First-principles data

bismuth(III) telluride, 2D sheet / PBE / calculated band gap: 0.9 eV
GaB<sub>2</sub>N<sub>2</sub>P [P3m1], at p = 10 GPa / GW (G0W0@PBE) / calculated band gap: 1.4 eV
reidite (ZrSiO4) [I41/a] / GLLB-SC / calculated band gap: 7.4 eV [expt.: ZrSiO4 (body-centred tetragonal, I41/amd): band gap = 6.5 eV (approximate)]
Hf<sub>2</sub>S<sub>3</sub>O [P2<sub>1</sub>] / HSE06@PBE / calculated band gap: 2.3 eV
hafnon (hafnium orthosilicate) / HSE06@PBE / calculated band gap: 7.3 eV [expt.: HfSiO4 (amorphous): band gap = 6.0 eV]
Nb<sub>3</sub>TiSi<sub>2</sub>C<sub>6</sub> [P3m1] / SCAN / calculated band gap: 0.0 eV
PbTi<sub>2</sub>Sr<sub>3</sub>O<sub>9</sub> [P4/mmm] / HSE06 / calculated band gap: 1.6 eV
MgBi2Se4, sheet / HSE06@PBE / calculated band gap: 1.3 eV
RuIrGeSi [Pmn2<sub>1</sub>] / PBEsol / calculated band gap: 0.0 eV
Zr<sub>3</sub>GeO<sub>8</sub> [I-42m], (001) biaxial strain, ε = +1.6% / PW91 / calculated band gap: 3.9 eV
Te5Se7 [P1], +2% biaxial strain in the (001) plane / PBE / calculated band gap: 0.0 eV
ordered W<sub>0.5</sub>Mo<sub>0.5</sub>S<sub>1.5</sub>Se<sub>0.5</sub> [P3m1], (0001) biaxial strain, ε = -1.2% / GW (G0W0@PBE) / calculated band gap: 1.4 eV